First-principles data

non-crystalline In–Ga–Zn oxide with [In]:[Ga]:[Zn] = 4:2:3, Ga atom (bonded to 5 O; 3.64 Å from the defect) at interstitial H (charge -1; as a hydroxyl; nearest metals Zn at 2.5 Å, In at 2.7 Å, In at 2.7 Å, In at 2.9 Å and Ga at 3.1 Å)
functional: HSE06 on r²SCAN geometries
remark: such values missed their lab check; a learned potential made the glass; it may ionize in a larger cell; metals trap two of the electrons, and in HSE06 such forms are almost never as stable as charge +1; the sign means little, as η is near 1
quadrupole coupling C_Q of ⁷¹Ga: -11.9 MHz

bare Co(0001), reaction Ru(EtCp)2 → C14H17Ru* + H* (by C-H scission; Ru(EtCp)2 = bis(ethylcyclopentadienyl)ruthenium) at a full inhibitor layer of aniline (bound by aniline → C6H6N* + ½ H2; 2.0 per nm²), less one molecule per cell,, 1.47 nm² cell
functional: rev-vdW-DF2//r²SCAN+rVV10
remark: not checked against measurements; an unconfirmed saddle
transition-state energy (relative to the separated reactants): -0.58 eV
activation barrier (from the adsorbed state): 0.29 eV
shift of the transition-state energy by the inhibitor (inhibited less uninhibited surface, each at its best site): -0.20 eV

amorphous WO3 with 4.1 OH per nm² (a model of tungsten's native oxide), reaction [C2H5O]* + MoO2Cl2 → Cl* + [C2H5O]MoO2Cl at a full inhibitor layer of ethanol (bound by EtOH + OH* → C2H5O* + H2O; 3.4 per nm²), 1.46 nm² cell
functional: rev-vdW-DF2//r²SCAN+rVV10
remark: not checked against measurements; from a constrained structure, not a true saddle; one patch of a glass that a learned potential made; the products lie above the transition state
transition-state energy (relative to the separated reactants): 1.30 eV

TiN (#225), free-standing (100) slab, 1.91 nm thick,, decomposed using atomic-sphere projections, conduction along [011] at 300 K, film of 9 atomic planes
functional: r2SCAN
share of the ballistic conductance (layer 1 from the top, Ti/N): 10.3 %
share of the ballistic conductance (layer 2 from the top, Ti/N): 12.5 %
share of the ballistic conductance (layer 3 from the top, Ti/N): 10.7 %
share of the ballistic conductance (layer 4 from the top, Ti/N): 10.7 %
share of the ballistic conductance (layer 5 from the top, Ti/N): 11.6 %

an isolated pair of neutral Y and Zr atoms, lowest electronic state found
functional: scalar-relativistic r²SCAN
highest occupied orbital energy (2.2 Å apart): -3.20 eV
highest occupied orbital energy (2.4 Å apart): -3.04 eV

gaseous AlMe2(OiPr), name: isopropoxodimethylaluminium (DMAI)
functional: ωB97M-V//ωB97X-D3(BJ)
remark: the ion is at best metastable
Al 3p share of the extra electron's orbital in the relaxed anion: 45 %
Al 3s share of the extra electron's orbital in the relaxed anion: 17 %
H 1s share of the extra electron's orbital in the relaxed anion: 7 %
C 2p share of the extra electron's orbital in the relaxed anion: 5 %
C 2s share of the extra electron's orbital in the relaxed anion: 4 %
share of the extra electron's orbital in the relaxed anion that lies outside the free atoms' occupied shells: 18 %

aqueous-phase conversion of CH$_{3}$COOH and Ge(OH)$_{3}$(OGe(OH)$_{3}$) to Ge(OH)$_{3}$(OC(O)(CH$_{3}$)) and Ge(OH)$_{4}$, pure water as a continuum only, non-dissociated solutes at 1 mol/L
functional: LC-ωPBE-D3(BJ)/SMD//B3LYP-D4
remark: checked against only a few measurements
Gibbs energy of reaction at 25 °C: 6.2 kJ/mol

atomic H adsorbed on Mo(110) precovered with 1.1 PhEt per nm², 1.75 nm² cell, PhEt: ethylbenzene
functional: rev-vdW-DF2
net Bader charge on the adsorbate: -0.47 e
work function change on adsorption: -0.03 eV
highest harmonic wavenumber of the adsorbate: 1134 cm-1

Ru(cymene)(chd) adsorbed on Ru(0001) precovered with 10.1 H per nm², 1.59 nm² cell, chd: 1,3-cyclohexadiene, cymene: p-cymene
functional: RPBE//rev-vdW-DF2
remark: the same calculation in rev-vdW-DF2 missed its lab check on clean surfaces; the search may have missed a lower arrangement of the layer
adsorption energy (negative if bound): 1.50 eV
change in adsorption energy from the clean surface (positive if weaker): 0.47 eV

α-quartz SiO$_{2}$ (#154), C–C complex (C$_{Si}$–C$_{O}$), charge -1, spin 1/2, about C1 symmetry, nucleus: Si with 3 O at 1.63 to 1.66 Å and 1 C at 1.85 Å, 1.85 Å from the atom with the most spin
functional: DD-PBE0 on HSE06 geometries
remark: this charge is never the stable one; the isotropic part lacks core polarization
isotropic ²⁹Si hyperfine coupling a: 52.2 MHz
axial ²⁹Si hyperfine coupling b (A∥ = a + 2b): -3.35 MHz

[Zr(HPO$_{4}$)(OH)$_{2}$(H$_{2}$O)$_{3}$] species in an aqueous medium, pentagonal bipyramidal, singlet, ligand bound by 2 phosphoryl O, protonated at phosphoryl O; ligand, in any protonation state: phosphate
functional: ωB97M-V/SMD//B3LYP-D4 with no outer waters
lowest Wiberg bond order from Zr to the ligand's phosphoryl O: 0.48
highest Wiberg bond order from Zr to the ligand's phosphoryl O: 0.49
lowest Wiberg bond order from Zr to hydroxide: 0.82
highest Wiberg bond order from Zr to hydroxide: 0.90
lowest Wiberg bond order from Zr to water: 0.29
highest Wiberg bond order from Zr to water: 0.32

SrSnO$_{3}$ (perovskite), epitaxial (001) film, in-plane biaxial strain of +1%, orthorhombic Pnma, pseudocubic a ≤ b, monodomain, 0 K, strain held fixed
functional: r²SCAN+rVV10 with PBEsol's Born charges and ε∞
remark: not checked against measurements
mean static permittivity: 16.6
static permittivity normal to the film: 15.8
static permittivity along a: 16.9
static permittivity along b: 16.9
static permittivity along c: 15.8

gas-phase reaction V(O)Et3 → V(O)Et2 + Et
functional: ωB97M-V//PBE0-D3(BJ)
bond dissociation enthalpy at 298 K: 186.3 kJ/mol
Gibbs energy of reaction at 298 K and 1 bar: 137 kJ/mol
Gibbs energy of reaction at 500 K and 1 bar: 102 kJ/mol
Gibbs energy of reaction at 700 K and 1 bar: 67 kJ/mol

In-doped wurtzite AlN with In on 16.7% of cation sites, Al$_{40}$In$_{8}$N$_{48}$ SQS (one configuration), (0001) film strained biaxially by 0%, homogeneous +P to -P or reverse switching through the layered hexagonal structure
functional: r²SCAN+rVV10
remark: this method missed its lab check; real films switch at far lower fields
intrinsic coercive field from the path's steepest slope (forward): 40.4 MV/cm
intrinsic coercive field from the path's steepest slope (backward): 40.2 MV/cm

polar orthorhombic (Pca21) Hf0.25Zr0.75O2 with uncompensated vacancies on 1.56% of the O sites, stress-free, one quasi-random Zr24Hf8O63 cell, uniform polarization reversal with oxygen crossing the cation planes, through Pbcm
functional: r²SCAN+rVV10
remark: this method missed its lab check; real films switch at far lower fields
intrinsic coercive field from the path's steepest slope (forward): 14.0 MV/cm
intrinsic coercive field from the path's steepest slope (backward): 14.0 MV/cm

α-SnO, O-site F, charge state +1
functional: r2SCAN
Bader charge of Sn (mean over 4 atoms 2.4 Å from the defect's centre): 1.33 e
Bader charge of O (mean over 4 atoms 2.6 Å from the defect's centre): -1.31 e
Bader charge of O (mean over 2 atoms 3.8 Å from the defect's centre): -1.31 e
Bader charge of O (mean over 2 atoms 3.9 Å from the defect's centre): -1.31 e
Bader charge of Sn (mean over 2 atoms 4.2 Å from the defect's centre): 1.32 e
Bader charge of Sn (one atom 4.3 Å from the defect's centre): 1.32 e

an O vacancy with added S near the interface of amorphous SiO2 on amorphous InGaZnO4, 1.3 Å into the amorphous InGaZnO4 from interface 1
functional: HISS
remark: one site in one model; a lower structure may be missing; includes a wider rearrangement of the stack; not checked against measurements
passivation reaction energy (negative if exothermic) exchanging atoms with orthorhombic S8 (Fermi level at mid-gap of amorphous InGaZnO4): 0.02 eV
passivation reaction energy (negative if exothermic) from H2S, releasing H2 (Fermi level at mid-gap of amorphous InGaZnO4): 0.51 eV

amorphous form of InGaZnO$_{4}$, O atom (bonded to 1 In, 2 Ga and 1 Zn; 2.36 Å from the defect) at interstitial H (charge +1; as a hydroxyl; nearest metals In at 2.3 Å, Ga at 2.4 Å, In at 2.5 Å, Ga at 2.6 Å and Ga at 2.9 Å)
functional: r2SCAN
remark: such values missed their lab check; a learned potential made the glass; the sign means little, as η is near 1
quadrupole coupling C_Q of ¹⁷O: -2.35 MHz
field-gradient asymmetry η: 0.96

the reaction Ni(tmeda)Cl2* → NiCl2* + tmeda* on Ni-terminated δ-Ni2Si(100) (axes b < a < c), tmeda: tetramethylethylenediamine
functional: r²SCAN+rVV10//rev-vdW-DF2
remark: the same calculation in rev-vdW-DF2 missed its lab check; may be bound too weakly, as this method favours another spin; the path may rise further; only an estimate, as no saddle converged; the top lies below the separated reactants or products
activation barrier from the adsorbed reactant: -0.02 eV
energy of the transition state relative to the gas-phase reactant: -2.34 eV

the gas-phase dissociative electron attachment e⁻ + NiHBr → NiH + Br⁻
functional: CCSD(T)//ωB97X-D3(BJ)
remark: not checked against measurements
thermochemical threshold energy at 0 K: -0.46 eV

wurtzite CoO(0001) with 5.7 bridging OH per nm² (a model of native cobalt oxide), reaction Ru(EtCp)2 → C14H17Ru* + H* (by C-H scission, and then H2O leaves to the gas; Ru(EtCp)2 = bis(ethylcyclopentadienyl)ruthenium) at a full inhibitor layer of acetic acid (bound by AcOH + OH* → C2H3O2* + H2O; 5.7 per nm²), less one molecule per cell,, 10 Pa gas pressure, 1.40 nm² cell
functional: transition-state theory on HSE06-D3(BJ)//r²SCAN+rVV10
remark: not checked against measurements; with estimated vibrations
log10 of the net rate per site in s⁻¹, ignoring competing reactions (150 °C): -21.1
log10 of the net rate per site in s⁻¹, ignoring competing reactions (250 °C): -16.6
log10 of the net rate per site in s⁻¹, ignoring competing reactions (350 °C): -13.4

TiAl3-type Pd$_{3}$Ta
functional: r2SCAN
remark: not checked against measurements
product ρλ of resistivity and mean free path (constant mean free path, along a): 13.9 ×10⁻¹⁶ Ω m²
product ρλ of resistivity and mean free path (constant mean free path, along c): 17.9 ×10⁻¹⁶ Ω m²
product ρλ of resistivity and mean free path (constant mean free path, averaged over directions): 15.0 ×10⁻¹⁶ Ω m²

GaN (0001) (otherwise H-covered, in-plane strain: −1.5%), reaction NH2* + H* → NH3(g) (recombinative desorption) at two neighbouring top atoms (Ga-NH2 and Ga-H), H coverage of 3/4 monolayer, surface supercell of 1.02 nm²
functional: r²SCAN+rVV10
remark: the surface rearranged as it relaxed
N-H distance at the transition state (a bond that the reaction forms): 1.41 Å
Ga-H distance at the transition state (a bond that the reaction breaks): 1.83 Å
Ga-N distance at the transition state (a bond that the reaction breaks): 1.94 Å
lower bound on the transition state's imaginary frequency: 1210 cm-1

CH$_{2}$CH$_{2}$CH$_{2}$CH$_{2}$CH$_{2}$CH ring adsorbed on Pt(111)
functional: optB88-vdW//rev-vdW-DF2
remark: the same calculation in rev-vdW-DF2 missed its lab check
formation energy (against CH4(g) and H2(g)): 3.35 eV

monoclinic ZrO$_{2}$, vacancy–Ti complex (V$_{Zr}$–Ti$_{Zr}$), most stable geometry for each charge state
functional: DD-r²SCAN
remark: not checked against measurements
lowest principal value of the elastic dipole (positive if it expands the crystal) (charge -4, Fermi level at the valence band top): -1.3 eV
middle principal value of the elastic dipole (positive if it expands the crystal) (charge -4, Fermi level at the valence band top): 4.6 eV
highest principal value of the elastic dipole (positive if it expands the crystal) (charge -4, Fermi level at the valence band top): 20.7 eV

gas-phase reaction [InCl2(OtBu)]2 → 2 InCl2(OtBu)
functional: a collision-limit estimate on r²SCAN-D4//PBE0-D3(BJ)
remark: not checked against measurements
log10 of an upper bound on the high-pressure rate constant in s⁻¹ (200 °C): -7.1
log10 of an upper bound on the high-pressure rate constant in s⁻¹ (300 °C): -2.2
log10 of an upper bound on the high-pressure rate constant in s⁻¹ (400 °C): 1.2

non-crystalline In–Ga–Zn oxide with [In]:[Ga]:[Zn] = 1:1:4, nearest metal to an H on metal at an O vacancy holding one H (charge -1; with two electrons trapped on metals)
functional: HSE06 ΔSCF on r²SCAN geometries
remark: not checked against measurements; a learned potential made the glass; most sites may ionize in a larger cell; some sites include a lasting rearrangement of the glass; most sites are probably less stable than at charge +1
scatter (1σ) of the core-level Ga 2p binding-energy shift (over 4 sites where that is Ga): 0.26 eV
scatter (1σ) of the core-level Zn 2p binding-energy shift (over 8 sites where that is Zn): 0.23 eV

gaseous Fe(mmp)2, mmp: 1-methoxy-2-methyl-2-propoxo
functional: PBE0-D3(BJ)
energy of the triplet relative to the quintet: 55.8 kJ/mol

loss of one Si atom from adsorbed SiOH to the W(110) surface, leaving OH* and Si*
functional: rev-vdW-DF2
remark: this method missed its lab check
activation barrier from the adsorbed reactant: 0.80 eV

gaseous cyclohexene, C atom (bonded to 2 H and 2 C; C-C 1.53 Å; one of 2 alike), free molecule
functional: HSE06 ΔSCF on r²SCAN+rVV10 geometries
core-level C 1s binding energy (from the vacuum level, calibrated to one measured line): 290.45 eV
core-level C 1s binding-energy shift (relative to C bonded to 4 H in gaseous CH4): -0.39 eV

(001) NiSi surface (#62), outer planes as cut: Si/Ni/Ni/Si at depths of 0.0/0.6/1.3/1.9 Å, axes: 5.2 × 3.4 × 5.6 Å
functional: optB88-vdW//rev-vdW-DF2
remark: not checked against measurements
surface energy: 1.9 J/m2

gas-phase dissociation Al(hfac) → Al + hfac, hfac: hexafluoroacetylacetonato
functional: PBE0-D3(BJ)//ωB97X-D3(BJ)
remark: not checked against measurements
bond dissociation energy at 0 K: 5.17 eV